DFT (r2SCAN) predicts that a hydroxyl's H at an O vacancy holding two H (charge +2) in amorphous InGaZnO4 (cooled at 3 K/ps) (remark: such values missed their lab check, which had only other elements; a learned potential made the glass; some sites include a lasting rearrangement of the glass) has an unsigned quadrupolar coupling C_Q of the ²H nucleus, average of 7 sites of 0.251 MHz, a magnitude of the ²H NQCC C_Q, lowest of 7 sites of 0.196 MHz, a highest absolute value of C_Q(²H) across 7 sites of 0.295 MHz and a spread (1 s.d.) in the absolute value of the nuclear quadrupole coupling constant C_Q of ²H among 7 sites of 0.033 MHz.